{"compound": "Sc16In15AlO48", "space_group": "#146", "method": "r2SCANh", "calculated bandgap [eV]": 4.88}
{"compound": "Bi7TcSb24Se48", "space_group": "P1", "method": "r2SCAN+rVV10", "shear elastic modulus [GPa]": 10, "E-modulus [GPa]": 26}
{"compound": "(30-2)-oriented Hg2Cd2ZnTe5 surface", "space_group": "#5", "method": "r2SCAN+rVV10", "surface energy [J/m2]": 0.34}
{"compound": "Sc4Sn2C", "space_group": "#139", "method": "r2SCAN meta-GGA", "net magnetic moment μ [μ_B/atom]": 0.00}